We ran DFT-PBEsol on Ca-substituted polar orthorhombic HfO2 with Ca on 3.12% of cation sites and 1.56% of the O sites vacant to compensate it (stress-free boundary conditions, one quasirandom Hf31CaO63 simulation cell, whole-cell polarization switching that swaps polar and spacer layers) (remark: not checked against measurements; another path to the same state is lower) and found that its ferroelectric switching energy barrier is 98.1 meV per formula unit. We ran TASK on r2SCAN+rVV10 geometries on a short-circuited metal-ferroelectric-metal capacitor with (001)-oriented Pca21 HfO2 and RuAl(110) electrodes (8-cation-layer monodomain film, abrupt interfaces, CsCl-type RuAl electrodes strained to match, cubic fluorite as the polarization reference) (remark: the same calculation in HSE06 missed its lab check) and found that its electron injection barrier at the electrode from which the polarization points away is 2.35 eV, its Schottky barrier for electrons Φ_Bn (P toward the contact) is 2.84 eV, its φ_Bp at the interface where P points from the electrode into the film is 3.53 eV and its Schottky barrier for holes Φ_Bp (P toward the contact) is 3.04 eV. We ran rev-vdW-DF2 on one Nb atom on free-standing monolayer 1H-TaS2 with one S vacancy in the upper face (where it lands from above, in a periodic sheet of 47 atoms) and found that its work function of the atom-bearing side is 5.47 eV. When the reaction AsH3(g) → AsH2* + H* (dissociative adsorption; AsH2 goes to the Si atom and H to the Ge atom) at two bonded surface atoms (bare Si and bare Ge) on otherwise H-passivated Si(110) surface (surface cell area 1.25 nm²) is calculated with RPBE//r2SCAN+rVV10 (remark: r2SCAN+rVV10 missed its lab check on barriers), the E_a from the adsorbed state is 0.54 eV, the transition-state energy relative to the separated reactants is 0.41 eV and the activation energy for the back reaction is 1.72 eV. We ran harmonic transition-state theory on r2SCAN+rVV10//rev-vdW-DF2 on the dissociation step *CCHCH2CCCHCHC → *CHCHCCCH2CHC + *C on the (111) facet of Ir (remark: the same calculation in rev-vdW-DF2 missed its lab check on barriers) and found that its log10 of the forward rate constant in s⁻¹ at 200 °C is -5.3, its log10 of the forward rate constant in s⁻¹ at 300 °C is -2.1, its log10 of the forward rate constant in s⁻¹ at 400 °C is 0.1 and its log10(k_rev/s⁻¹) at 300 °C, per site at unit coverages is -1.4. We ran DFT-r2SCAN on a Zn atom (bonded to 5 O; 3.08 Å from the defect) at an O vacancy (charge +2; the missing O was bonded to 1 In and 2 Zn; nearest metals Zn at 2.2 Å, Zn at 2.3 Å, In at 2.4 Å, Zn at 3.1 Å and In at 3.1 Å) in amorphous In-Ga-Zn oxide (In:Ga:Zn = 2:1:3) (remark: such values missed their lab check; a learned potential made the glass; the sign means little, as η is near 1) and found that its ⁶⁷Zn quadrupolar coupling constant C_Q is -19.9 MHz and its EFG asymmetry parameter η is 0.91. We ran transition-state theory on ωB97M-V//r2SCAN+rVV10 on the reaction O-H* + SiMe2Cl2 → O-SiMe2Cl* + HCl (SiMe2Cl2 = dichlorodimethylsilane) on SiOCH, modeled as methylated amorphous SiO2 with 2.8 Si-CH3 and 1.4 OH per nm² (A = 1.45 nm², P = 10 Pa) (remark: not checked against measurements; one patch of a glass that a learned potential made; the slab may have a lower form) and found that its Arrhenius desorption energy E_des of the gaseous product, T = 250 °C is 0.22 eV and its base-10 logarithm of the product desorption rate constant in s⁻¹ at 250 °C is 12.5. We ran PBE0-D3(BJ)//ωB97X-D3(BJ) on the gas-phase ion-pair formation e⁻ + IrCp(CO)(NH3) → Ir(CO)(NH3)⁺ + Cp⁻ + e⁻ (remark: not checked against measurements) and found that its thermodynamic energy threshold E_thr at 0 K is 8.67 eV. We ran ωB97X-D3(BJ) on the reactant complex of the gas-phase abstraction Ir(EtCp)(chd) + H → Ir(cyclo[CH2CHCHCHCHCH])(EtCp) + H2 (doublet; chd: 1,3-cyclohexadiene) and found that its molar entropy at 298 K and 1 bar referenced to the isolated reactants is -86.9 J/(mol K), its additional inter-reactant Ir–H bond distance is 1.59 Å, its Mayer bond order (MBO) of the additional Ir–H bond linking the reactants is 0.93, its Hirshfeld fragment charge (first reactant) is 0.07 e and its summed atomic spin populations Σρ_spin of the reactant 1 fragment is 0.98. We ran LAK on r2SCAN geometries on an O atom (bonded to 2 In and 2 Ga; 2.80 Å from the defect) at interstitial H (charge -1; as H on metal; nearest metals Ga at 1.6 Å, Ga at 2.0 Å, Ga at 2.8 Å, In at 3.2 Å and In at 3.2 Å) in amorphous In-Ga-O with In:Ga = 1:1 (remark: such values missed their lab check; a learned potential made the glass; usually not the lowest form at this charge) and found that its oxygen-17 quadrupolar coupling C_Q is 3.04 MHz. When the gas-phase reaction Hf(OtBu)4 + HF → HfF(OtBu)3 + tBuOH is calculated with ωB97M-V//PBE0-D3(BJ) (remark: not checked against measurements; the saddle lies below the separated products; the reactants first form a complex; the barrier from the reactants' complex may be much higher), the single-step enthalpy barrier at 298 K from separated reactants is -49.5 kJ mol⁻¹, the one-step Gibbs activation energy at 298 K and 1 bar with respect to the free reactants is 4 kJ mol⁻¹, the one-step Gibbs activation energy at 500 K and 1 bar with respect to the free reactants is 42 kJ mol⁻¹ and the one-step Gibbs activation energy at 700 K and 1 bar with respect to the free reactants is 79 kJ mol⁻¹. We ran rev-vdW-DF2 on an overlayer of NH on Si-terminated Mo3Si(110) (1.35 nm² surface supercell) (remark: the surface itself rearranges) and found that its work function at an adsorbate density of 14.8 nm⁻² is 3.73 eV, its average QTAIM (Bader) charge per adsorbate at 14.8 nm⁻² is -1.25 e, its work function at an adsorbate density of 15.5 nm⁻² is 3.81 eV, its average QTAIM (Bader) charge per adsorbate at 15.5 nm⁻² is -1.24 e, its work function at an adsorbate density of 16.3 nm⁻² is 4.41 eV and its average QTAIM (Bader) charge per adsorbate at 16.3 nm⁻² is -1.22 e. When the aqueous cleavage of the In-Sb bond of InCl2(H2O)-SbH2 (a cluster model of InSb) by H3PO4 (3 further explicit waters, etchant at 1 mol/L, a path on which the metal first binds the new group) is calculated with ωB97M-V/SMD//B3LYP-D4 (remark: this method missed its lab check; the change with temperature is unreliable; the metal has fewer neighbors than in many solids, so may react far more easily than its film; the metal may hold too few waters; ωB97M-V's barriers on metals are below measured ones), the Gibbs energy of activation at 80 °C taken as the largest increase from the reactants or any preceding minimum is 105.9 kJ mol⁻¹, the log10(k_Eyring/s⁻¹) per bond at 80 °C with 1 mol/L etchant is -2.8, the Gibbs energy of activation at 160 °C taken as the largest increase from the reactants or any preceding minimum is 124.1 kJ mol⁻¹ and the log10(k_Eyring/s⁻¹) per bond at 160 °C with 1 mol/L etchant is -2.0. When an ordered monolayer of the thiol C4H10S (R-SH → RS* + ½ H2, R = butyl) on bare Co(0001) (5.44 molecules per nm², 2 per cell) is calculated with rev-vdW-DF2, the gauche defect count of the molecular tails is 0 per cell, the ⟨N_bonds⟩ (molecule–surface) is 3 per molecule and the mean bond length between adsorbate S and surface Co is 2.35 Å. When a substitutional platinum impurity (Pt_C) in diamond (carbon) (at the chemical-potential limit giving the lowest formation energy, Δμ(Pt) = 0 eV, Δμ(C) = 0.12 eV (elemental references)) is calculated with r2SCAN with HSE06 band edges (remark: not converged with the cell's size; an unsure finite-size correction; not checked against measurements), the ΔE_f(q = +2) with the Fermi energy at the VBM is 9.12 eV. When the aqueous cleavage of the Si-N bond of Si(CH3)2(NH2)-NHSiH3 (a cluster model of SiCN) by H3PO4 (3 further explicit waters, etchant at 1 mol/L, associative path) is calculated with LC-ωPBE-D3(BJ)/SMD//B3LYP-D4 (remark: this method missed its lab check; ωB97M-V's Si-N barriers are far below those from measured etch rates), the Gibbs energy of activation at 25 °C taken as the largest increase from the reactants or any preceding minimum is 30.9 kJ mol⁻¹ and the log10(k_Eyring/s⁻¹) per bond at 25 °C with 1 mol/L etchant is 7.4.